Calculated properties

* Sr<sub>2</sub>MnCu<sub>2</sub>N (strontium manganese copper nitride) (Cmmm), (111) surface plane: DFT (r2SCAN) work function 2.91 eV